Calculated properties

Ca6Mg3Cu10Au2Ga9 (space group C222, orthorhombic), two dopants in close proximity | vdW-DF2 (remark: doubtful: it includes the strain energy of another functional's geometry) | interaction energy of the pair (negative for attraction) -0.006 eV
YSb7 (space group Cm), middle pair | PBEsol0 (remark: doubtful: it includes the strain energy of another functional's geometry) | interaction energy of the pair (negative for attraction) -0.432 eV
Ti8MoSi3C3 (space group P1, triclinic), two dopants in close proximity | hybrid DFT (HSE06) (remark: doubtful: it includes the strain energy of another functional's geometry) | interaction energy of the pair (negative for attraction) 0.039 eV
Sr3V2AsO7 (space group Cm, monoclinic), two dopants in close proximity | PBEsol0 (remark: doubtful: it includes the strain energy of another functional's geometry) | interaction energy of the pair (negative for attraction) -3.002 eV
TaTi7Ru6Cu2 (space group C2/m, monoclinic), dopants on mutually distant sites | PET-MAD-S 1.6 (machine-learned potential) | interaction energy of the pair (negative for attraction) 0.115 eV
Ag11AuSn4 (space group Pm, monoclinic), dopants on mutually distant sites | hybrid DFT (HSE06) (remark: doubtful: it includes the strain energy of another functional's geometry) | interaction energy of the pair (negative for attraction) 0.034 eV
Ir14PtAl3 (space group Cmmm), middle pair | SG4 (remark: doubtful: it includes the strain energy of another functional's geometry) | interaction energy of the pair (negative for attraction) -0.006 eV
K3Cd3OCl8 (space group P1, triclinic), dopants on mutually distant sites | DFT-PBEsol (remark: doubtful: the cells may differ in a second way, such as a distortion that only some of them made, so their differences needn't come from the stated change) | interaction energy of the pair (negative for attraction) -0.037 eV
Hf2Nb16C15 (space group P1, triclinic), dopants on mutually distant sites | DFT (r2SCAN) (remark: doubtful: the reference from which the result counts may be unsound) | interaction energy of the pair (negative for attraction) 0.133 eV
Ta4BiS7 (space group C2/m), close pair | PET-OMAD-S (machine-learned potential) (remark: doubtful: it includes the strain energy of another functional's geometry) | interaction energy of the pair (negative for attraction) -0.120 eV
Rb13Ba2Au5Br10 (space group I4), far pair | DFT (r2SCAN) (remark: doubtful: the reference from which the result counts may be unsound) | interaction energy of the pair (negative for attraction) 0.596 eV
ordered PdAl0.875Ga0.125 (space group Fd-3m, cubic), dopants on mutually distant sites | PET-OMat-S (machine-learned potential) | interaction energy of the pair (negative for attraction) 0.019 eV
Sc8TiC6 (space group P1, triclinic), dopants on mutually distant sites | DFT (r2SCAN) (remark: doubtful: it includes the strain energy of another functional's geometry) | interaction energy of the pair (negative for attraction) -0.050 eV
Hf3Nb6Al5Hg (space group Pmc21, orthorhombic), dopants on mutually distant sites | hybrid DFT (HSE06) (remark: doubtful: it includes the strain energy of another functional's geometry) | interaction energy of the pair (negative for attraction) -0.032 eV
Hf2Zr5TaON7 (space group P1), middle pair | PET-OMat-S (machine-learned potential) | interaction energy of the pair (negative for attraction) 0.059 eV
Pt12HfIn7 (space group P3m1, trigonal), dopants on mutually distant sites | optB88-vdW (remark: doubtful: it includes the strain energy of another functional's geometry) | interaction energy of the pair (negative for attraction) -0.400 eV
Ta2W4PS9Se2 (space group P1), middle pair | DFT (r2SCAN) (remark: doubtful: it includes the strain energy of another functional's geometry) | interaction energy of the pair (negative for attraction) -0.008 eV
Ag10Au2AlSn3 (space group P4mm, tetragonal), middle dopant pair | DFT-PBEsol | interaction energy of the pair (negative for attraction) 0.128 eV
Ti4Si2CdSb5 (space group Cm), far pair | DFT-PBEsol (remark: doubtful) | interaction energy of the pair (negative for attraction) -0.177 eV
ZrSn3S5BrTe2 (space group P1), middle pair | HSE12 (remark: doubtful: it includes the strain energy of another functional's geometry) | interaction energy of the pair (negative for attraction) -0.425 eV
In6ReSe7 (space group P1, triclinic), dopants on mutually distant sites | HISS (remark: doubtful: it includes the strain energy of another functional's geometry) | interaction energy of the pair (negative for attraction) -0.054 eV
Ru8PbB9 (space group R3m, rhombohedral), dopants on mutually distant sites | DFT-PBEsol (remark: doubtful: the cell, or its vacuum, may be too small for this result) | interaction energy of the pair (negative for attraction) -0.494 eV
Ta6S11Br (space group P31m, trigonal), middle dopant pair | r²SCAN+D3(BJ)-ATM (remark: doubtful: the cells may differ in a second way, such as a distortion that only some of them made, so their differences needn't come from the stated change) | interaction energy of the pair (negative for attraction) -0.273 eV
Zn8CdSe9 (space group Cm, monoclinic), middle dopant pair | DFT (r2SCAN) | interaction energy of the pair (negative for attraction) -0.058 eV
Ba2Pd4SbS7 (space group Cm, monoclinic), two dopants in close proximity | DFT (r2SCAN) (remark: doubtful: the reference from which the result counts may be unsound) | interaction energy of the pair (negative for attraction) -0.967 eV
Sc6Al2PO11 (space group P1), middle pair | HSEsol (remark: doubtful: it includes the strain energy of another functional's geometry) | interaction energy of the pair (negative for attraction) -3.425 eV
Sc14Hf14Ir19Pd2 (space group P-1, triclinic), middle dopant pair | HSE03 (remark: doubtful: it includes the strain energy of another functional's geometry) | interaction energy of the pair (negative for attraction) 0.063 eV
Zr6Si2O15F (space group P1), middle pair | PET-OMat-S+D3(BJ) (machine-learned potential) | interaction energy of the pair (negative for attraction) 2.040 eV
Na6P2SbSe7 (space group Cm, monoclinic), middle dopant pair | SOGGA11 (remark: doubtful: it includes the strain energy of another functional's geometry) | interaction energy of the pair (negative for attraction) -0.161 eV
CaPb7Se8 (space group P4/mmm, tetragonal), dopants on mutually distant sites | GFN1-xTB (tight binding) | interaction energy of the pair (negative for attraction) -0.010 eV
Cs7KCd4Pb4 (space group Cm), close pair | PET-MAD-S 1.6 (machine-learned potential) | interaction energy of the pair (negative for attraction) 0.014 eV
Ba4Sr2O5N (space group C2, monoclinic), two dopants in close proximity | B3LYP (remark: doubtful: it includes the strain energy of another functional's geometry) | interaction energy of the pair (negative for attraction) 0.270 eV